MgSc7 (P-6m2, No. 187), (0001)-plane biaxial strain: +2.4%, cell clamped out of plane / DFT-LDA / density of electronic states g(E) within roughly 0.2 eV on either side of the Fermi level: 1.941 states/eV per atom / strain energy per atom: 10.69 meV per atom / half-trace of the in-plane stress tensor (compression negative): 3.129 GPa
BaBiCdF (P4/nmm, No. 129), -2% [001] uniaxial strain / PET-MAD-S 1.6 (machine-learned potential) / lowest zone-centre optic mode frequency (negative when imaginary): 31.33 1/cm
Ga2In2P3Sb (Cmm2, No. 35), Ima2 ordering / PET-OMat-S+D3(BJ) (machine-learned potential) / formation energy: -0.17 eV atom⁻¹
Ti2NbVS8 (Pmmm) / DFT (PBE) / unit-cell edge length a: 3.350 Å / b-axis lattice constant: 8.339 Å / cell length c: 8.381 Å / density ρ: 3.518 g/cc / mean nearest-neighbor separation: 2.371 Å / shortest S–neighbor distance in the first coordination shell: 2.333 Å